{"compound": "abstraction reaction RhH(CO)₄ + CF₃ → Rh(CO)₄ + CHF₃ in the gas phase", "method": "ωB97X-D3(BJ)", "Hirshfeld charge on the Rh in the first product [e]": 0.12, "C-H distance (new bond in the second product) [Å]": 1.10, "C-H Mayer bond order (new bond in the second product)": 0.99, "Hirshfeld charge on the C in the second product [e]": 0.21}